Calculated properties

r²SCAN ΔSCF on r²SCAN+rVV10 geometries run on hydroxylated hexagonal La2O3(0001) surface at a coverage of 10.0 OH nm⁻², surface O atom (bonded to H and 2 La, and to Al of the adsorbate; donating an H bond to O; 0.1 Å above the adsorbate-free surface's top heavy atom) beside the adsorbed product of the step O-AlMe2* + H2O → O-AlMe(OH)* + CH4 (earlier: AlMe3 monomer binds at O-H and loses Me as CH4), coverage 0.83 per nm² (remark: its lab check passed, but had no case like this; one of several forms of this termination; the surface is metastable, as it has a lower form; the substrate's O line converged slowly; the product may have lower forms; a little less sure, as it converged slowly) finished: O 1s core-level shift with respect to the substrate line = 3.20 eV, ΔBE_final(O 1s) vs. substrate peak = 1.57 eV
r²SCAN-D4//ωB97X-D3(BJ) run on vapor-phase abstraction reaction of Ga(CH3)3 with oxygen atoms producing Ga(CH2)(CH3)2 and OH finished: reaction enthalpy ΔHr (298 K) = -37.2 kJ/mol
HSE06 ΔSCF on r²SCAN+rVV10 geometries run on AlN(10-10) with 1 ML of OH on Al and 1 ML of H on N (1 ML = one per top-layer atom of that element), C atom (in C2H6In; bonded to 3 H and In; one of 2 alike) of the adsorbed product of the step O-H* + InMe3 → O-InMe2* + CH4, coverage 1.08 per nm² (remark: its lab check passed, but had no case like this; the surface is metastable, as it has a lower form; the product may have lower forms) finished: C 1s binding energy (referenced to the vacuum level of the adsorbate-free surface, calibrated to one measured line) = 288.61 eV
ωB97X-D3(BJ) run on the reactant complex of the gas-phase ligand exchange Ni(C2H5)Cl + Zn(C2H5)2 → Ni(C2H5)2 + Zn(C2H5)Cl, singlet finished: relative entropy at 298 K and 1 bar (vs. separated reactants) = -179.1 J/(mol K), bond length d_Ni–C of the additional bond between the two reacting species = 2.34 Å, Mayer bond order of the additional Ni–C bond between the two reactants = 0.24, Ni–H bond length for the shorter additional bond between the two reactants = 1.94 Å, Ni-H Mayer bond index for the shorter of the additional bonds between the reactant fragments = 0.13, length of the longer additional bond between the reactants (Ni-H) = 1.95 Å
DFT-HSE06 run on V_O + F near the Al2O3/GaN(0001) interface, 1.1 Å into the amorphous Al2O3 from interface 1, the Ga face, (0001), of GaN against Al2O3 (remark: one site in one model) finished: total spin magnetisation in charge state +1 = 0.00 Bohr magnetons, shortest bond length of the F atom, to Al, charge state +1 = 1.899 Å, IAO charge of the F atom, charge state +1 = -0.48 e
DFT-HSE06 run on baddeleyite (O2Zr), fluorine on the oxygen site adjacent to chlorine on the oxygen site (F_O–Cl_O), charge -1, spin 1/2, on the O site with 3 Zr at a mean 2.09 Å and the O site with 3 Zr at a mean 2.09 Å, about C1 symmetry, nucleus: Zr with 5 O at 2.11 to 2.27 Å, 1 F at 2.35 Å and 1 Cl at 2.41 Å, 4.52 Å from the atom with the most spin (remark: hardly checked against measurements for such a metal; this charge is never the stable one; the orbital term is left out, and may be large; the isotropic part lacks core polarization) finished: axial hyperfine parameter b of ⁹¹Zr (defined by A∥ = a + 2b) = 0.54 MHz
DFT-r2SCAN run on RhAl (Pm-3m), P trapped at a vacancy of Rh (remark: not checked against measurements; the small cell strains the interstitial, raising its energy) finished: log₁₀ cv for 50% P trapping at 100 °C (cv in vacancies per host atom) = -54.5, log₁₀ cv for 50% P trapping at 400 °C (cv in vacancies per host atom) = -30.3, log₁₀ cv for 50% P trapping at 800 °C (cv in vacancies per host atom) = -19.1
DFT-HSE06 run on alpha-Al2O3 (No. 167), zirconium on the aluminum site adjacent to carbon on the oxygen site (Zr_Al–C_O), in its lowest form at each charge (remark: not checked against measurements) finished: defect relaxation volume for q = 0 = 15.5 Å³
r²SCAN+rVV10 run on WS2 multilayer of 6 layers stacked AbA/CaC/BcB/CaC/AbA/BcB from the bottom up, sites lettered from the bottom, anions in capitals (remark: not checked against measurements) finished: change in average atomic-site electrostatic potential from layer 4 to layer 5 (numbered from the bottom up) = -55.3 mV, areal density of electrons transferred upward from layer 4 to layer 5 = 1.69 ×10¹² cm⁻², change in average atomic-site electrostatic potential from layer 5 to layer 6 (numbered from the bottom up) = -60.4 mV, areal density of electrons transferred upward from layer 5 to layer 6 = 1.70 ×10¹² cm⁻²
DFT-r2SCAN run on in-plane S diffusion along the coincidence interface between Cu(111) and Si-terminated 3C-SiC(111), matched at 13:9 surface cells, rotated by 13.9°, SiC strained by -1.4% and -1.4% (remark: this method missed its lab check; an idealized interface; may depend on the cell's width) finished: minimum activation energy over directions, referenced to bulk diffusion = 0.67 eV, effective boundary activation energy with segregation, Qgb + E_seg, minus the bulk activation energy (lowest-Q direction) = -0.72 eV
DD-PBE0 on HSE06 geometries run on o-HfO2 (No. 29), tungsten on the hafnium site (W_Hf), charge -1, spin 3/2, about C1 symmetry, nucleus: Hf with 7 O at 2.05 to 2.27 Å, 3.4 Å from the atom with the most spin (remark: the electron may be partly the host's own) finished: net unpaired spin inside the atomic Voronoi polyhedron = 0.011 electrons
rev-vdW-DF2 run on the reaction RuCl2(CO)3* → RuCl2(CO)2* + CO* on Ru(0001) precovered with 11.8 Si per nm², 1.02 nm² cell (remark: this method missed its lab check on clean surfaces' barriers; the layer has a lower arrangement that the search missed; the barrier may be too high, as the path starts above the reactants' lowest state; the surface itself rearranges; the layer rearranges into a lower form than its reference) finished: transition-state energy relative to the gas-phase reactant = -2.42 eV, change in transition-state energy from the clean surface, with both energies relative to the gas = 2.22 eV
binary-encounter-Bethe (BEB) theory on G0W0 levels//ωB97X-D3(BJ) run on gaseous Ir(allyl)(CO)3, name: (allyl)tricarbonyliridium (remark: not checked against measurements) finished: total electron-impact ionization cross section Q_ion(70 eV) = 23.4 Å², total electron-impact ionization cross section Q_ion(100 eV) = 23.2 Å², total electron-impact ionization cross section Q_ion(200 eV) = 19.0 Å², total electron-impact ionization cross section Q_ion(500 eV) = 11.5 Å², total electron-impact ionization cross section Q_ion(1000 eV) = 7.03 Å²
RPBE run on Cu self-diffusion along the coincidence interface of Cu(111) with Ta-terminated trigonal Ta2N(0001), matched at 13:9 surface cells, rotated by 13.9°, Ta2N strained by -1.2% and -1.2% (remark: the same calculation in r2SCAN missed its lab check; an idealized interface) finished: activation energy Q for diffusion parallel to [-101], incl. any defect formation = 1.16 eV, activation energy Q for diffusion parallel to [1-21], incl. any defect formation = 1.16 eV, minimum activation energy over directions, referenced to bulk diffusion = -0.54 eV
HSE06 on r²SCAN geometries run on amorphous indium gallium zinc oxide with an atomic ratio of In:Ga:Zn = 2:1:3, O atom (neighbours Zn at 1.92 Å (which has 4 O), Zn at 2.00 Å (4 O), Zn at 2.16 Å (4 O), In at 2.16 Å (5 O); 2.33 Å from the defect) at an O vacancy holding one H (charge +1; as H on metal; the missing O was bonded to 3 In and 1 Zn; nearest metals In at 2.0 Å, Zn at 2.3 Å, In at 2.4 Å, In at 2.5 Å and Zn at 2.8 Å) (remark: such values missed their lab check; a learned potential made the glass) finished: ¹⁷O quadrupole coupling constant (C_Q) = 1.80 MHz, quadrupolar asymmetry = 0.62
transition-state theory on r²SCAN+rVV10 run on a single W adatom on Cu(111) with Ag in a quarter of its top layer (remark: not checked against measurements; the added element's arrangement is assumed) finished: jump rate per path along the easiest diffusion direction at 25 °C = 9800 s⁻¹, jump rate per path along the easiest diffusion direction at 100 °C = 450000 s⁻¹, jump rate per path along the easiest diffusion direction at 250 °C = 3.6e+07 s⁻¹, jump rate per path along the easiest diffusion direction at 400 °C = 4e+08 s⁻¹
LAK on r²SCAN geometries run on a-In-Ga-O (cation ratio In:Ga = 1:1), O atom (bonded to 1 In and 2 Ga; 2.13 Å from the defect) at interstitial H (charge -1; as a hydroxyl; nearest metals Ga at 2.6 Å, In at 2.7 Å, In at 2.9 Å, In at 2.9 Å and Ga at 2.9 Å) (remark: such values missed their lab check; a learned potential made the glass; metals trap two of the electrons, and in HSE06 such forms are almost never as stable as charge +1) finished: ¹⁷O quadrupole coupling constant (C_Q) = 3.48 MHz
BEEF-vdW on rescaled rev-vdW-DF2 geometries run on substitutional Rh on the Ta site 3.3 Å below the N-terminated ε-TaN(10-11) surface (remark: the same calculation in rev-vdW-DF2 missed its lab check on pure metals) finished: substitution energy E_sub (Rh on the Ta site, elemental solid reference states) = 3.00 eV
HSE06 on r²SCAN geometries run on a-In-Zn-O (cation ratio In:Zn = 1:2), Zn atom (neighbours O at 1.89, 1.90, 2.07 and 2.12 Å; nearest metal Zn at 2.89 Å; 2.42 Å from the defect) at interstitial H (charge +1; as a hydroxyl; nearest metals Zn at 2.4 Å, Zn at 2.5 Å, In at 2.7 Å, In at 2.7 Å and Zn at 3.0 Å) (remark: such values missed their lab check; a learned potential made the glass) finished: C_Q (e²qQ/h) of ⁶⁷Zn = -31.4 MHz, quadrupolar asymmetry = 0.36
rev-vdW-DF2 run on Al(N(CH3)2)(iPr-amd) adsorbed on Al/Cu-terminated θ-CuAl2(101), iPr-amd: N,N'-diisopropylacetamidinate finished: net Bader charge of the adsorbate = 0.36 e, adsorption-induced work function change at a coverage of one adsorbate per 1.88 nm² = -1.13 eV, highest adsorbate normal-mode frequency (harmonic approximation) = 3073 cm^-1
r²SCAN+rVV10 run on Hf0.5Zr0.5O2:Ce (Pca2₁, Ce on 12.5% of cation sites), clamped to the polar phase's (001) plane at +2% biaxial strain, in its own lowest orientation, one quasi-random Hf14Zr14Ce4O64 cell finished: average volume per cation = 35.26 Å³, mean in-plane stress (tensile positive) = 5.8 GPa
ωB97M-V/SMD//B3LYP-D4 run on second intermediate in the aqueous cleavage of the Zr-O bond of Zr(OH)3-OZr(OH)3 (a cluster model of ZrO2) by H2O2 (keeping its O-O bond), 3 further explicit waters, etchant at 1 mol/L, a path on which the metal first binds the new group; at this point: with the bond whole and a new group other than water on the metal finished: Zr-O Wiberg bond order (bond to the leaving group) = 0.46
DFT-HSE06 run on substitutional W on an Ga site with added H near the amorphous HfO2/amorphous InGaZnO4 interface, 1.4 Å into the amorphous InGaZnO4 from interface 1 (remark: one site in one model; this method missed its lab check) finished: Fermi contact coupling of 183W at the atom carrying the most spin, charge state 0 = -155.6 MHz
r²SCAN+rVV10 run on (111) facet of SrF2, ligand transfer F* + Hacac → acac* + HF, which hands acac to a top Sr atom (originally bonded to 7 F), 1.29 nm² cell (remark: the saddle may be that of another motion) finished: ZPE correction to Ea (from the adsorbed state) = -0.08 eV, ZPE(TS) − ZPE(separated reactants) = -0.03 eV
r²SCAN on r²SCAN+rVV10 geometries run on Ge(100)-p(2×2) (clean, buckled dimers), surface Ge atom (bonded to 3 Ge, and to N of the adsorbate; 0.6 Å below the adsorbate-free surface's top heavy atom; one of 2 alike) beside intact adsorbed Hf(NMe2)4, coverage 0.78 per nm² finished: ground-state q_Bader(Ge) = 0.30 e, q_Bader(Ge) with the core hole (hole charge included) = 0.09 e
HSE06 on r²SCAN geometries run on amorphous In-Zn oxide (In:Zn = 1:5), Zn atom (bonded to 4 O; 2.59 Å from the defect) at two interstitial H from a split H2 (charge 0; as one H on metal and a hydroxyl; the metals nearest to either H are Zn at 1.7 Å, Zn at 1.7 Å, Zn at 2.3 Å, Zn at 2.4 Å and Zn at 2.6 Å) (remark: such values missed their lab check; a learned potential made the glass) finished: C_Q (e²qQ/h) of ⁶⁷Zn = 24.1 MHz
DD-PBE0 on HSE06 geometries run on HfZrO4 (Pc), W on Hf's site, polar orthorhombic phase, Hf and Zr in alternate (001) planes, charge 0, spin 1, about C1 symmetry, nucleus: Zr with 7 O at 2.04 to 2.26 Å, 3.44 Å from the atom with the most spin (remark: not checked against measurements) finished: quadrupole interaction constant eQV_zz/h for zirconium-91 = 20.0 MHz
DFT-PBEsol run on (In, Gd)-codoped w-AlN with In on 8.33% and Gd on 8.33% of cation sites, stress-free, one quasi-random Al40In4Gd4N48 cell, uniform polarization reversal through the layered hexagonal structure (remark: not checked against measurements) finished: ΔEsw (switching barrier) = 238.4 meV per formula unit, ΔE(reversed − initial), same dopant site occupancy = 4.3 meV per formula unit, switched charge density along c divided by two (Ps) = 124.9 μC cm⁻²
binary-encounter-Bethe (BEB) theory on G0W0 levels//ωB97X-D3(BJ) run on gaseous GaH2Br, name: bromodihydridogallium (remark: not checked against measurements) finished: total electron-impact ionization cross section Q_ion(12 eV) = 0.372 Å², total electron-impact ionization cross section Q_ion(15 eV) = 1.78 Å², total electron-impact ionization cross section Q_ion(20 eV) = 3.88 Å², total electron-impact ionization cross section Q_ion(30 eV) = 6.35 Å², total electron-impact ionization cross section Q_ion(50 eV) = 8.04 Å², total electron-impact ionization cross section Q_ion(70 eV) = 8.20 Å²
DFT-r2SCAN run on MoP (No. 187), germanium on the phosphorus site (Ge_P) (remark: not checked against measurements) finished: heat of solution of germanium (references: bulk Ge and bulk P) = 1.34 eV
DFT-r2SCAN run on amorphous indium gallium zinc oxide with an atomic ratio of In:Ga:Zn = 1:3:6, H atom (neighbours Zn at 1.73 Å (which has 4 O), In at 2.03 Å (5 O); nearest O at 2.66 and 2.68 Å) at an O vacancy holding one H (charge 0; as H on metal; the missing O was bonded to 3 In and 1 Zn; nearest metals Zn at 2.3 Å, In at 2.3 Å, In at 2.3 Å, In at 2.6 Å and In at 3.0 Å) (remark: a learned potential made the glass; it may ionize in a larger cell; this form is never the stable one in HSE06) finished: s contribution to the local spin moment in the PAW sphere = 0.017 electrons
DFT-r2SCAN run on amorphous In-Ga-Zn oxide (In:Ga:Zn = 3:1:2), Zn atom (bonded to 4 O; to 5 O without the defect; 2.07 Å from the defect) at an O vacancy holding one H (charge -1; as H on metal; the missing O was bonded to 1 In and 3 Zn; nearest metals Zn at 1.7 Å, Zn at 1.9 Å, In at 2.0 Å, Zn at 2.1 Å and Zn at 3.3 Å) (remark: such values missed their lab check; a learned potential made the glass; it may ionize in a larger cell; metals trap two of the electrons, and in HSE06 such forms are almost never as stable as charge +1) finished: C_Q (e²qQ/h) of ⁶⁷Zn = -15.6 MHz, quadrupolar asymmetry = 0.87